hfac adsorbed on Ru(0001), hfac: hexafluoroacetylacetonate by rev-vdW-DF2 -> net Bader charge on the adsorbate -1.40 e, work function change on adsorption (one adsorbate per 1.59 nm²) 0.17 eV, highest harmonic wavenumber of the adsorbate 3085 cm-1
amorphous In-Ga oxide (In:Ga = 3:1), O atom (bonded to 3 In and 1 Ga; 3.06 Å from the defect) at an O vacancy (charge +2; the missing O was bonded to 1 In and 2 Ga; nearest metals Ga at 2.0 Å, Ga at 2.1 Å, In at 2.2 Å, Ga at 3.2 Å and In at 3.2 Å) by DFT (r2SCAN) (remark: such values missed their lab check; a learned potential made the glass) -> quadrupole coupling C_Q of ¹⁷O -2.57 MHz, field-gradient asymmetry η 0.60
bare monoclinic ZrO2(-111), Cl atom (in Cl4Si2; bonded to Si; Cl-Si 2.05 Å) of reacted Si2Cl6 (split into Cl4Si2 (on O and Zr) and 2 × Cl (on Zr)), coverage 0.75 per nm² by r2SCAN ΔSCF on r2SCAN+rVV10 geometries (remark: not checked against measurements; other products may be lower) -> core-level Cl 2p3/2 binding-energy shift (relative to Cl bonded to Si in gaseous Si2Cl6) -0.76 eV, initial-state part of the Cl 2p3/2 shift (relative to Cl bonded to Si in gaseous Si2Cl6) 0.35 eV, final-state (screening) part of the Cl 2p3/2 shift (relative to Cl bonded to Si in gaseous Si2Cl6) -1.11 eV
Si2N2O (Cmc21), N on O's site, charge 0, spin 1/2, about Cs symmetry, nucleus: Si with 4 N at 1.70 to 1.72 Å, 1.7 Å from the atom with the most spin, mean of 2 alike by DD-PBE0 on HSE06 geometries (remark: the isotropic part lacks core polarization) -> isotropic ²⁹Si hyperfine coupling a 34.2 MHz, axial ²⁹Si hyperfine coupling b (A∥ = a + 2b) -0.92 MHz
cubic indium(III) oxide, Fe_In, S6-symmetric In site, neutral, 5 unpaired electrons, 1e20 defects/cm³ by HSE06 (partly with r2SCAN force constants) + T-matrix and Boltzmann transport (remark: the same calculation in r2SCAN missed its lab check; leaves out scattering by the defect's spin or reorientation) -> reduction of the lattice thermal conductivity at 300 K 2.6 %, added thermal resistivity at 300 K 2.1 m K/kW
fcc aluminum, Ru_Al–Vac_Al complex, in the lowest form on its migration path by RPBE (remark: a rival form or path lies close; the same calculation in PBEsol missed its lab check) -> lowest principal value of the elastic dipole (positive if it expands the crystal) -7.6 eV, middle principal value of the elastic dipole (positive if it expands the crystal) -7.6 eV, highest principal value of the elastic dipole (positive if it expands the crystal) -6.5 eV
diamond-cubic germanium (Fd-3m, cubic), Hg_Ge, net spin 2 μB at charge 0 and 1 μB at charge -1 by HISS (remark: the spin is unsure; a real capture probably passes through an excited state; the carrier changes its orbital on the way; from an extrapolated curve; such barriers missed their lab check, and real ones can be far lower) -> classical capture barrier from the configuration-coordinate curves (hole capture at charge -1) 0.04 eV
gaseous NbMe2⁺, cation of: dimethylniobium by ωB97M-V//ωB97X-D3(BJ) -> ground-state spin multiplicity 3
Σ3 (110) twist grain boundary in rock-salt MgO by DFT (r2SCAN) (remark: not checked against measurements) -> grain boundary energy 2.531 J/m², excess volume per area 0.97 Å
a-HfO2 with a surface OH coverage of 6.7 per nm², reaction PCl3 → PCl2* + Cl*, 1.19 nm² cell by r2SCAN+rVV10 (remark: one patch of a glass that a learned potential made; other bonds change too) -> length of the new P-O bond in the product 1.57 Å, length of the new Cl-Hf bond in the product 2.56 Å
B4C (boron carbide) (Cm, monoclinic), As_C, on the 2a site with 6 B neighbours at a mean 1.74 Å, in the growth that favours it most, with chemical potentials relative to the elements of -0.51 eV for As and 0 eV for C by r2SCAN with HSE06 band edges (remark: not converged with the cell's size; not checked against measurements) -> formation energy with Fermi level at valence band top (charge +1) 1.64 eV, formation energy with Fermi level at valence band top (charge 0) 4.91 eV, formation energy with Fermi level at valence band top (charge -1) 7.98 eV, formation energy with Fermi level in mid gap 3.54 eV
LaPdP (P63/mmc, hexagonal), r2SCAN structure by r2SCAN + Boltzmann transport with a constant mean free path (remark: not checked against measurements) -> transverse orbital magnetoresistance Δρ/ρ (averaged over three axes, with field times mean free path at 100 T nm) 0.96 %, transverse orbital magnetoresistance Δρ/ρ (averaged over three axes, with field times mean free path at 1000 T nm) 74 %, longitudinal orbital magnetoresistance Δρ/ρ (averaged over three axes, with field times mean free path at 100 T nm) 0.027 %, longitudinal orbital magnetoresistance Δρ/ρ (averaged over three axes, with field times mean free path at 1000 T nm) 0.89 %
Ta(NH3)Cl4* dissociation to Ta(NH3)Cl3* + Cl* over ε-TaN(10-11) with N termination by rev-vdW-DF2 (remark: this method missed its lab check; the saddle is mainly another motion than the bond's breaking) -> activation barrier from the adsorbed reactant 0.17 eV
the reaction acac* → CH3C(O)CC(CH3)O* + H* on Ir(211), acac: acetylacetonate by rev-vdW-DF2 (remark: this method missed its lab check) -> activation barrier from the adsorbed reactant 0.55 eV
indium zinc oxide (amorphous, 1 In per 1 Zn), mean spectrum of 8 random O atoms, defect-free, quenched sample 2, 1 eV broadening, energy scale calibrated to ZnO's measured peak by LAK with a full core hole on r2SCAN geometries (remark: such values missed their lab check; a learned potential made the glass) -> onset of the O K-edge absorption (where the cross-section reaches 0.25 Mb) 531.22 eV, centroid of the O K-edge absorption (over 528 to 548 eV) 538.12 eV, peak energy of the O K-edge absorption (1st of 2 peaks) 533.3 eV, peak energy of the O K-edge absorption (2nd of 2 peaks) 537.3 eV
epi-GaP on (001) Si with no strain relaxation, Si atom (bonded to 2 P at 2.30 Å and 2 Si at 2.33 Å; at the interface) in a stack by HSE06 ΔSCF (remark: atoms' shifts narrowly missed their lab check; one small model of the interface; the frozen core made Si's shifts 12% too large in test molecules) -> core-level Si 2p binding-energy shift (relative to the mean line inside the Si) 0.97 eV
an O vacancy in amorphous In-Ga-Zn oxide (In:Ga:Zn = 4:1:1), 174-atom sample no. 3 by r2SCAN + transition-state theory (remark: a learned potential made the glass; not checked against measurements) -> activation energy of the defect's diffusivity (charge +2, 100 to 400 °C) 1.14 eV, log10 of the diffusivity's Arrhenius prefactor in cm²/s (charge +2, 100 to 400 °C) -2.4
amorphous WO3 slab with a surface OH density of 4.1 per nm², modeling the native oxide on tungsten, reaction [C4H9S]* + MoCl5 → Cl* + [C4H9S]MoCl4 at a full inhibitor layer of butanethiol (bound by BuSH + OH* → C4H9S* + H2O; 4.1 per nm²), 1.46 nm² cell, gas at 10 Pa by transition-state theory on HSE06-D3(BJ)//r2SCAN+rVV10 (remark: not checked against measurements; a lower path may exist; a structure isn't fully relaxed; an unconfirmed saddle; one patch of a glass that a learned potential made; other bonds change too; with estimated vibrations) -> log10 of the net rate per site in s⁻¹, ignoring competing reactions (250 °C) -3.7, log10 of the net rate per site in s⁻¹, ignoring competing reactions (400 °C) -3.0, log10 of the net rate per site in s⁻¹, ignoring competing reactions (550 °C) -2.5
reaction Mo(CH3C(CH2)(CH3)N)* → Mo* + CH3C(CH2)(CH3)N* on Si-terminated hexagonal MoSi2(10-11) by optB88-vdW//rev-vdW-DF2 (remark: this method puts whole depositions too far uphill) -> reaction energy (each species adsorbed separately) 0.67 eV
dissociative ionization of gaseous GaOCl into GaCl + O⁺ + 2 e⁻ by electron impact by r2SCAN-D4//ωB97X-D3(BJ) (remark: not checked against measurements) -> thermochemical threshold energy at 0 K 16.94 eV
Si(111), with one F on each top Si atom, etch step (*Si)3Si• + IF5(g) → (*Si)3SiF + IF4(g) (the dangling bond taking F from IF5), 1.15 nm² cell by HSE06-D3(BJ)//r2SCAN+rVV10 with a ωB97M-V cluster correction (remark: r2SCAN+rVV10 missed its lab check on barriers; semilocal DFT tends to lower or remove radicals' barriers) -> activation barrier (from the adsorbed state) 0.39 eV, transition-state energy (relative to the separated reactants) 0.03 eV, reverse barrier (from the adsorbed products) 1.95 eV, overall barrier (largest rise from any state to a later one, desorption included) 0.39 eV
InGaZnO4 in a low-density amorphous state at 4.75 g/cm³, O atom (bonded to 2 In and 1 Ga; 3.63 Å from the defect) at an O vacancy (charge +2; the missing O was bonded to 2 In and 1 Zn; nearest metals In at 2.5 Å, Zn at 2.6 Å, In at 2.7 Å, Ga at 3.3 Å and Ga at 3.6 Å) by DFT (r2SCAN) (remark: not checked against measurements; a learned potential made the glass; the structure isn't a minimum in HSE06; includes a lasting rearrangement of the glass; without the cell's charged background, about 0.2 eV higher per unit of positive charge; with the core hole its sign may differ) -> initial-state O 1s binding-energy shift (relative to its element's mean in the defect-free film) -0.33 eV, initial-state O 1s binding-energy shift (relative to the same atom without the defect) 0.01 eV
the aqueous cleavage of the Sn-O bond of Sn(CH3)(OH)2-OSn(OH)2CH3 (a cluster model of a tin-oxo resist) by acid hydrolysis with H3O⁺, 3 further explicit waters, etchant at 1 mol/L, hydrolysis by ωB97M-V/SMD//B3LYP-D4 (remark: this method missed its lab check; rough, as its top isn't a saddle; the metal has fewer neighbors than in many solids, so may react far more easily than its film; the metal may hold too few waters; ωB97M-V's barriers on metals are below measured ones; forms with a further bridge, which can be much lower, were left out) -> gas-phase electronic part of the Gibbs energy barrier at 25 °C 66.6 kJ/mol, continuum solvation part of the Gibbs energy barrier at 25 °C -50.5 kJ/mol, zero-point part of the Gibbs energy barrier at 25 °C -2.5 kJ/mol, thermal enthalpy part of the Gibbs energy barrier at 25 °C -1.2 kJ/mol, entropic (-TΔS) part of the Gibbs energy barrier at 25 °C 0.1 kJ/mol
gaseous FeF(CO), name: carbonylfluoroiron by binary-encounter-Bethe (BEB) theory on Hartree-Fock orbitals with an ωB97M-V threshold (remark: not checked against measurements; its ionization threshold is unsure; Hartree-Fock's electronic state may differ from DFT's) -> peak total electron-impact ionization cross section 6.45 Å², electron energy at the peak of the ionization cross section 108 eV